DFT results

HISS+SOC gives tetragonal MoPt2Ag (110) (P4/mmm) (thickness t = 5.9 Å) a work function of 4.79 eV.
r²SCAN gives a neutral Ga vacancy (site 3 of 6) in InGa6As6Sb (Cm) (42-atom cell) (remark: doubtful) a net spin moment of the cell of 0.250 μB and a largest spin moment on one atom of 0.051 μB.
r²SCAN predicts that the point defect Va(N)^0 in orthorhombic HfZr2N (Immm) (36 atoms/cell) has a mean outward shift of the defect site's first shell of neighbours of 0.005 Å and a largest shift of a host atom of 0.045 Å.
MACE-MPA-0 (machine-learned potential) predicts that the point defect Va(Al)^0 (site 2 of 2) in rhombohedral Lu3AlO6 (R-3) (40-atom cell, μi = μi(pure element)) has a defect formation energy of 10.60 eV.
GGA-PBEsol predicts that the (10-11) surface of rhombohedral indium sesquitelluride (In2Te3) (R-3c) (thickness t = 9.2 Å) has an electron affinity of 4.85 eV.
HSE predicts that the point defect Zr(Ti) (next to 4 Ga and 8 Ti) in orthorhombic Ti2Ga (Cmcm) (1 of 24 replaced) has a substitution energy of 0.62 eV.
GGA-PBEsol predicts that the (100) surface of SrRuP (P4/nmm) (6.0 Å film) has a density of states within about 0.2 eV of the Fermi level of 0.853 states/eV per atom.
r²SCAN+rVV10 gives Ni4Cu3Al (Pmm2) a density of states within about 0.4 eV of the Fermi level of 0.746 states/eV per atom.
PET-OMat-S (machine-learned potential) gives the point defect Sn(Ga) (next to 3 As and 1 P) in triclinic ordered In0.25Ga0.75P0.25As0.75 (P1) (1 of 12 replaced) a substitution energy of 0.78 eV.
HSE12s gives the point defect Sb(Sn) (next to 6 S) in monoclinic Sn3PtS7Se (Cm) (1 of 6 replaced) (remark: doubtful) a calculated widest gap near the Fermi level of 0.624 eV, a net spin moment of the cell of 0.500 μB and a largest spin moment on one atom of 0.074 μB.
r²SCAN gives a (010)-cut slab of ordered Mg0.5Hg0.5S (~9 Å thick, indexed on the ordered crystal's axes, outermost Hg replaced by Zn) an ionization energy of 6.26 eV.
TM predicts that orthorhombic PtSi2 (100) (Pnnm) (thickness t = 11.3 Å) (remark: doubtful: it includes the strain energy of another functional's geometry) has a surface energy of 2.26 J/m2.